DFT results

Calculations on Ag3 Al2 Ba1 (P6/mmm) with r²SCAN yield a ΔEf of -0.18 eV per atom.